{"formula": "orthorhombic LuOBr (lutetium oxybromide)", "sg": "Pmmn, orthorhombic", "xc": "rev-vdW-DF2", "theoretical minimum vertical gap of the isolated monolayer minus its band gap [eV]": 0.12, "monolayer ionization potential [eV]": 7.54, "vacuum-level shift from one side of a freestanding layer to the other [eV]": 0.00, "theoretical ΔEg (free-standing 1L − bulk) [eV]": 0.25, "total magnetic moment per area of an isolated single layer [μB per nm²]": 0}